- TiVS4 (P-3m1, no. 164), Ga_V, biaxial ε∥ = -2.4% on (0001), doping level 1/4: PET-OMat-S (machine-learned potential) (remark: doubtful: it includes the strain energy of another functional's geometry) substitution energy 2.78 eV
- delta-Al3Ni2, Ga_Al (11-fold site), 1/18 substitution: r²SCAN+rVV10 (remark: doubtful: it includes the strain energy of another functional's geometry) substitution energy 0.29 eV
- Na3SbO4 (sodium orthoantimonate) (P-43n, no. 218), Sn_Sb, 1/4 substitution: r²SCAN+rVV10 (remark: doubtful: it includes the strain energy of another functional's geometry) substitution energy 2.47 eV
- KCl (potassium chloride) (Pm-3m, no. 221), Ba_K, 1/16 substitution: PBEsol (remark: doubtful: it includes the strain energy of another functional's geometry) substitution energy 1.18 eV
- InGa2N3 (P63mc, no. 186), Mn_Ga (site 1 of 2), 1/12 substitution: PBE substitution energy 1.27 eV
- D022 vanadium trialuminide, Si_Al (site 1 of 2), 1/27 substitution: r²SCAN+SOC (remark: doubtful: it includes the strain energy of another functional's geometry) substitution energy 0.36 eV
- HfNbSnS6 (P3m1, no. 156), Se_S (site 5 of 6), 1/24 substitution: r2SCAN (remark: doubtful: it includes the strain energy of another functional's geometry) substitution energy 0.26 eV
- NbC (niobium monocarbide) (I4/mmm, no. 139), N_C, biaxial ε∥ = +1.6% on (001), doping level 1/16: vdW-DF-C09 (remark: doubtful: it includes the strain energy of another functional's geometry) substitution energy -1.77 eV